How well do first-principles methods describe andradite (Ca3Fe2Si3O12)?

### Longitudinal speed of sound
| source | value | notes |
|---|---|---|
| r2SCAN+U | 8.42 km/s | calculated |
| lab | 8.51 km/s | andradite (garnet) |

### C11
| source | value | notes |
|---|---|---|
| r2SCAN0 | 306 GPa | calculated |
| rVV10 | 253 GPa | calculated |
| DFT-LDA | 286 GPa | calculated |
| HSE06 hybrid DFT | 281 GPa | calculated |
| HSEsol | 297 GPa | calculated |
| DFT (PBEsol) | 262 GPa | calculated |
| PBE0 | 282 GPa | calculated |
| revPBE | 224 GPa | calculated |
| PBE+U | 247 GPa | calculated |
| DFT (PBE) | 241 GPa | calculated |
| vdW-DF-cx | 263 GPa | calculated |
| HSE06+D3 | 298 GPa | calculated |
| r2SCAN meta-GGA | 282 GPa | calculated |
| r2SCANh | 293 GPa | calculated |
| lab | 289 GPa | andradite, garnet, single crystal, 298 K, 96 mol% andradite |

### C12
| source | value | notes |
|---|---|---|
| DFT-LDA | 99 GPa | calculated |
| r2SCAN meta-GGA | 90.6 GPa | calculated |
| rVV10 | 85.3 GPa | calculated |
| r2SCAN+rVV10 | 93.5 GPa | calculated |
| r2SCAN+D3 | 92.8 GPa | calculated |
| LAK | 87.4 GPa | calculated |
| PBE0 | 89.6 GPa | calculated |
| BEEF-vdW | 77.8 GPa | calculated |
| HSEsol | 94.4 GPa | calculated |
| PBE+U | 80.6 GPa | calculated |
| r2SCAN+D4 | 92.2 GPa | calculated |
| HSE06 hybrid DFT | 88.9 GPa | calculated |
| DFT (PBEsol) | 89 GPa | calculated |
| vdW-DF2 | 78.7 GPa | calculated |
| lab | 92 GPa | andradite, garnet, single crystal, 298 K, 96 mol% andradite |

### Density
| source | value | notes |
|---|---|---|
| r2SCAN+U+rVV10 | 3.87 g/cm³ | calculated |
| r2SCAN meta-GGA | 3.85 g/cm³ | calculated |
| r2SCAN+U | 3.84 g/cm³ | calculated |
| lab | 3.85 g/cm³ | garnet, demantoid gem |
| lab | 3.859 g/cm³ | andradite (cubic garnet) |
| lab | 3.84 g/cm³ | demantoid garnet, natural gem |
| lab | 3.836 g/cm³ | andradite (garnet) |

### Formation energy
| source | value | notes |
|---|---|---|
| MS2 | -2.659 eV/atom | calculated |
| HSE06 hybrid DFT | -2.795 eV/atom | calculated |
| DFT (PBE) | -2.544 eV/atom | calculated |
| BEEF-vdW | -2.603 eV/atom | calculated |
| HSE06+D3 | -2.887 eV/atom | calculated |
| PBE0 | -2.808 eV/atom | calculated |
| RPBE | -2.382 eV/atom | calculated |
| DFT (PBEsol) | -2.625 eV/atom | calculated |
| revTPSS | -2.614 eV/atom | calculated |
| r2SCAN0 | -3.039 eV/atom | calculated |
| DFT-LDA | -2.87 eV/atom | calculated |
| r2SCAN meta-GGA | -2.889 eV/atom | calculated |
| r2SCAN+rVV10 | -2.941 eV/atom | calculated |
| r2SCAN+D4 | -2.925 eV/atom | calculated |
| lab | -5761.6 kJ/mol, or -2.9857 eV/atom | formation enthalpy, andradite, 298 K |
| lab | -5771 kJ/mol, or -2.9906 eV/atom | formation enthalpy, andradite, 298.15 K |

### C44
| source | value | notes |
|---|---|---|
| r2SCAN+U | 81.9 GPa | calculated |
| r2SCANh | 84.6 GPa | calculated |
| r2SCAN meta-GGA | 81.6 GPa | calculated |
| DFT (PBE) | 71.4 GPa | calculated |
| B3LYP | 80.1 GPa | calculated |
| DFT (PBEsol) | 75.1 GPa | calculated |
| r2SCAN0 | 88.3 GPa | calculated |
| PBE0 | 82.5 GPa | calculated |
| r2SCAN+D4 | 82.7 GPa | calculated |
| revPBE | 68.4 GPa | calculated |
| AM05 | 74.4 GPa | calculated |
| PBE+D3 | 74.2 GPa | calculated |
| HSE06 hybrid DFT | 82.2 GPa | calculated |
| DFT-LDA | 79.9 GPa | calculated |
| lab | 85 GPa | andradite, garnet, single crystal, 298 K, 96 mol% andradite |